{"compound": "the reaction Al(N(CH3)2)2(MeCp)* → Al(N(CH3)2)(MeCp)* + N(CH3)2* on Al/Sc-terminated Al3Sc(111)", "method": "RPBE//rev-vdW-DF2", "remark": "this method puts whole depositions too far uphill", "ΔrE for separately adsorbed species [eV]": -0.36}
{"compound": "the reaction Ru(C2H4)Cp(CO)2* → RuCp(CO)2* + C2H4* on Ru(10-15)", "method": "r2SCAN+rVV10//rev-vdW-DF2", "remark": "this method puts whole depositions too far uphill", "ΔrE for separately adsorbed species [eV]": -0.63}
{"compound": "reaction Al(N(CH3)2)3* + Co(tmeda)Cl2* → Al(N(CH3)2)3Cl* + Co(tmeda)Cl* on Al/Co-terminated CoAl(110)", "system": "tmeda: tetramethylethylenediamine", "method": "RPBE//rev-vdW-DF2", "remark": "this method puts whole depositions too far uphill; may include the slab's own magnetism", "ΔrE for separately adsorbed species [eV]": 0.09}
{"compound": "bare C54-TiSi2(001) slab", "system": "reaction Hf(NMe2)4 → C8H23HfN4* + H* (by C-H scission; Hf(NMe2)4 = tetrakis(dimethylamido)hafnium) at a full inhibitor layer of aniline (bound by aniline → C6H6N* + H*; 4.5 per nm²), 1.57 nm² cell", "method": "rev-vdW-DF2//r2SCAN+rVV10", "remark": "not checked against measurements; the inhibitors move aside, over an unknown barrier; the slab has a lower form", "reaction energy with the products still adsorbed, referenced to the separated reactants [eV]": 1.29}
{"compound": "amorphous Al2O3 with 7.2 OH per 100 Å² of surface", "system": "reaction [C6H5O]* + MoCl5 → Cl* + [C6H5O]MoCl4 at a full inhibitor layer of phenol (bound by phenol + OH* → C6H5O* + H2O; 3.6 per nm²), 1.11 nm² cell", "method": "r2SCAN+rVV10", "remark": "not checked against measurements; one patch of a glass that a learned potential made; the slab has a lower form", "reaction energy including product desorption, relative to the separated reactants [eV]": 0.46}
{"compound": "Mo(OH)Cl3(ads) → MoOCl3(ads) + H(ads) on the Mo(110) surface", "method": "r2SCAN+rVV10//rev-vdW-DF2", "remark": "this method puts whole depositions too far uphill", "ΔrE for separately adsorbed species [eV]": -0.93}
{"compound": "elementary step SiFI2* + * → SiI2* + F* on tetragonal WSi2(112) with Si termination", "method": "optB88-vdW//rev-vdW-DF2", "remark": "not checked against measurements; the surface itself rearranges; a pose with a barely broken bond is lower", "ΔrE for separately adsorbed species [eV]": -0.38}
{"compound": "reaction cyclo[CH2CH2CHCHCH]* → CpH* + H* on Si-terminated hexagonal MoSi2(10-11)", "method": "r2SCAN+rVV10//rev-vdW-DF2", "remark": "not checked against measurements", "ΔrE for separately adsorbed species [eV]": -0.03}
{"compound": "CH3CH2CH2N(CH3)CH3* → CH3CHCH2N(CH3)CH3* + H* on the Al-terminated θ-CuAl2(001) surface", "method": "r2SCAN+rVV10//rev-vdW-DF2", "remark": "not checked against measurements", "ΔrE for separately adsorbed species [eV]": 0.06}
{"compound": "amorphous Si3N4 with surface densities of 4.3 NH2 and 4.3 NH per nm²", "system": "reaction N-H* + HfCl4 → N-HfCl3* + HCl at a full inhibitor layer of butanal (bound by butanal → C4H8O*; 0.9 per nm²), 1.16 nm² cell", "method": "ωB97M-V//r2SCAN+rVV10", "remark": "not checked against measurements; its edge-sharing tetrahedra may be unusually reactive; one patch of a glass that a learned potential made; the slab has a lower form", "reaction energy with the products still adsorbed, referenced to the separated reactants [eV]": -1.29, "reaction energy including product desorption, relative to the separated reactants [eV]": -0.97}
{"compound": "H-containing amorphous SiOCN (11 at.% H, simulated as Si40O40N18C10H14)", "system": "reaction Si-N + HF → Si-F + H-N of one molecule with one Si-N bond, at one 1.72 Å bond picked as typical, with the attacked Si bonded to 2 O and 2 N, and the leaving N to 3 Si at angles of 122° and 127° to the bond", "method": "PBE0-D3(BJ) on r2SCAN+rVV10 geometries", "remark": "the same calculation in r2SCAN+rVV10 missed its lab check on reaction energies; the glass is a bond-switching model; the attacked bond doesn't fully break", "reaction energy ΔE referenced to the isolated molecule and the bare glass, negative if favorable [eV]": 0.57}
{"compound": "otherwise clean Si0.5Ge0.5(001)-2×1, strained to the lattice of Si (−2.0%)", "system": "reaction BH* → B* + H* (decomposition of an adsorbed fragment; the group's H moves to a surface Si atom that is two bonds from its site) bridging the two atoms of one dimer (Si and Si), 2.36 nm² cell", "method": "rev-vdW-DF2//r2SCAN+rVV10", "remark": "not checked against measurements; one random arrangement of the alloy", "reaction energy ΔE [eV]": 0.60, "reaction energy to the product, at the best site found [eV]": 0.42}
{"compound": "amorphous Si4O5N2 network", "system": "reaction Si-O + HF → Si-F + H-O of one molecule with one Si-O bond, at one 1.62 Å bond picked as typical, with the attacked Si bonded to 4 O, and the leaving O to 2 Si at an angle of 131° to the bond", "method": "r2SCAN on r2SCAN+rVV10 geometries", "remark": "the same calculation in r2SCAN+rVV10 missed its lab check on reaction energies; a learned potential made the glass", "reaction energy ΔE referenced to the isolated molecule and the bare glass, negative if favorable [eV]": 0.35}
{"compound": "the reaction C2H6* → 2 CH3* on N/Ti-terminated TiN(100)", "method": "optB88-vdW//rev-vdW-DF2", "remark": "not checked against measurements", "ΔrE for separately adsorbed species [eV]": 0.69}
{"compound": "cyclo[CH(SiCl)CHCHCHCH](ads) → C5H5(ads) + SiCl(ads) over Si-terminated NbSi2 (10-12)", "method": "rev-vdW-DF2", "remark": "not checked against measurements", "ΔrE for separately adsorbed species [eV]": -0.29}
{"compound": "*CCHCHCO + *O → *CCCHCO + *OH on W(110)", "method": "RPBE//rev-vdW-DF2", "remark": "not checked against measurements", "ΔrE for separately adsorbed species [eV]": 1.29}